compound; symmetry; case; experiment; functional; remark; net magnetization [μB per atom]
CrNbO4; I-4m2; (110) in-plane biaxial strain of +1%, no out-of-plane cell relaxation; -; LDA+U; -; 0.50
CrI2; -; free-standing 2D crystal; -; DFT (PBE); -; 1.33
Re2FeCu; Pmm2; [001] axis strained uniaxially by -1.2%; -; DFT (PBE); -; 0.36
CoAl; Pmm2; -1.5% uniaxial strain along [001]; -; DFT (PBE); -; 0.39
TiTaO4; P-4m2; at 4 GPa; -; LAK; -; 0.17
GeFe2O4; Fd-3m; at 6 GPa; -; revPBE; -; 1.14
PtPdMn2; P4mm; -; -; DFT (PBE); not the ground state; 1.56
VWS3Se; P3m1; cell parameters taken from TaWS3Se; -; PBE+D3(BJ); -; 0.14
NbFe6Ge6; P6/mmm; +4.5% shear, axes [1-100] and [0001]; -; DFT (PBE); -; 0.90
VS2; -; free-standing 2D crystal, cell parameters taken from MoS2; -; DFT (PBE); -; 0.32
L12 Ni3Pt; -; -; saturation moment per atom = 0.415 μB (Cu3Au type, 0 K, ordered state); DFT (PBEsol); -; 0.59
MnZn; Pm-3m; -; -; DFT-LDA; -; 1.33